Computed values

Ru substituting for one Al atom in the top layer of Al/Co-terminated CoAl(110); r2SCAN+rVV10 on rescaled rev-vdW-DF2 geometries (remark: the same calculation in rev-vdW-DF2 missed its lab check on pure metals; the slab may have a lower magnetic state; magnetic, but relaxed without spin); substitution energy (Ru taken from solid Ru, Al returned to solid Al) 2.31 eV
substitutional Zn at a site 2.2 Å below the Ta(110) surface; rev-vdW-DF2 (remark: this method missed its lab check on pure metals); substitution energy (Zn taken from solid Zn, Ta returned to solid Ta) 0.68 eV; segregation energy (from the like site 4.6 Å deep, negative if this site is favored) 0.31 eV
one H atom filling a single Si vacancy in the uppermost plane of the Ni/Si-terminated NiSi (111) facet, axes b < a < c, H sits at the side of the vacancy, whose formation is included; rev-vdW-DF2 (remark: this method missed its lab check on pure metals); substitution energy (H taken from gaseous ½ H2, Si returned to solid Si) 0.72 eV; segregation energy (from the like site 4.9 Å deep, negative if this site is favored) -0.94 eV
single Ge impurity on a lattice site in the uppermost plane of the stepped (211) surface of Rh; r2SCAN+rVV10 on rescaled rev-vdW-DF2 geometries (remark: the same calculation in rev-vdW-DF2 missed its lab check on pure metals; the slab may have a lower magnetic state); substitution energy (Ge taken from solid Ge, Rh returned to solid Rh) -2.33 eV; segregation energy (from the like site 4.5 Å deep, negative if this site is favored) -1.68 eV
W in place of one Al atom 2.2 Å below the Al/Ir-terminated IrAl(110) surface; RPBE on rescaled rev-vdW-DF2 geometries (remark: the same calculation in rev-vdW-DF2 missed its lab check on pure metals); substitution energy (W taken from solid W, Al returned to solid Al) 2.21 eV; segregation energy (from the like site 4.4 Å deep, negative if this site is favored) -0.93 eV
Ta in place of one Si atom 3.2 Å below the Si-terminated Mo3Si(110) surface; RPBE on rescaled rev-vdW-DF2 geometries (remark: the same calculation in rev-vdW-DF2 missed its lab check on pure metals); substitution energy (Ta taken from solid Ta, Si returned to solid Si) 1.67 eV
substitutional Ti at a lattice site 2.3 Å below the stepped Ru(10-15) surface; rev-vdW-DF2 (remark: this method missed its lab check on pure metals); substitution energy (Ti taken from solid Ti, Ru returned to solid Ru) -1.59 eV; segregation energy (from the like site 3.9 Å deep, negative if this site is favored) -0.37 eV
(110) face of copper with one germanium atom incorporated substitutionally in its first atomic layer; BEEF-vdW on rescaled rev-vdW-DF2 geometries (remark: the same calculation in rev-vdW-DF2 missed its lab check on pure metals); substitution energy (Ge taken from solid Ge, Cu returned to solid Cu) -0.58 eV; segregation energy (from the like site 3.7 Å deep, negative if this site is favored) -0.67 eV
I in place of one W atom 5.1 Å below the Si-terminated tetragonal WSi2(112) surface; BEEF-vdW on rescaled rev-vdW-DF2 geometries (remark: the same calculation in rev-vdW-DF2 missed its lab check on pure metals; metastable, as a structure with a displaced host atom lies lower); substitution energy (I taken from gaseous HI minus ½ H2, W returned to solid W) 7.57 eV
Cu in place of one Ir atom 4.6 Å below the stepped Ir(211) surface; r2SCAN+rVV10 on rescaled rev-vdW-DF2 geometries (remark: the same calculation in rev-vdW-DF2 missed its lab check on pure metals); substitution energy (Cu taken from solid Cu, Ir returned to solid Ir) 0.53 eV
substitutional C at the Ir site 0.6 Å below the Si-terminated IrSi(011) surface, b < a < c setting, C relaxes off-site; rev-vdW-DF2 (remark: this method missed its lab check on pure metals); substitution energy (C taken from gaseous CH4 minus 2 H2, Ir returned to solid Ir) 3.86 eV
S-substituted C54-TiSi2(111) (Si-terminated, one Si → S, site depth 3.1 Å), crystal axes a, b, c in order of increasing length; BEEF-vdW on rescaled rev-vdW-DF2 geometries (remark: the same calculation in rev-vdW-DF2 missed its lab check on pure metals; the clean surface is partly reconstructed); substitution energy (S taken from gaseous H2S minus H2, Si returned to solid Si) 0.27 eV; segregation energy (from the like site 4.4 Å deep, negative if this site is favored) 0.01 eV